DFT results

1. the gas-phase reaction NbF5 → NbF4 + F: PBE0-D3(BJ) d(Nb-F) to the leaving ligand in the reactant 1.863 Å, summed Wiberg-Mayer bond order to the departing ligand 0.81, relaxed stretching force constant of the bond being broken 434 N/m, Bader charge of the leaving ligand in the reactant -0.64 e, unrelaxed electronic dissociation energy 594 kJ mol⁻¹
2. gas-phase reaction NbFCl4 → NbCl4 + F: PBE0-D3(BJ) d(Nb-F) to the leaving ligand in the reactant 1.864 Å, summed Wiberg-Mayer bond order to the departing ligand 0.81, relaxed stretching force constant of the bond being broken 401 N/m, Bader charge of the leaving ligand in the reactant -0.63 e, unrelaxed electronic dissociation energy 496 kJ mol⁻¹
3. gas-phase reaction Nb(NtBu)F3 → Nb(NtBu)F2 + F: PBE0-D3(BJ) d(Nb-F) to the leaving ligand in the reactant 1.874 Å, summed Wiberg-Mayer bond order to the departing ligand 0.76, relaxed stretching force constant of the bond being broken 411 N/m, Bader charge of the leaving ligand in the reactant -0.68 e, unrelaxed electronic dissociation energy 616 kJ mol⁻¹